Simulation summary

formula	system	method	remark	energy (enthalpy) relative to AcBbA BcCaB stacking [meV per unit cell]	interlayer gap Δz between the interfacial atomic planes [Å]
bilayer of α-In2Se3 (fourfold side down) on α-In2Se3 (fourfold side up) in AcBbA AbBcA stacking	under a vertical pressure of 2 GPa, sites lettered from the bottom, anions in capitals	rev-vdW-DF2	not checked against measurements; a layer's own planes slip at some shifts, so it may keep its form only by symmetry; sensitive to the choice of valence shells	229.80	3.492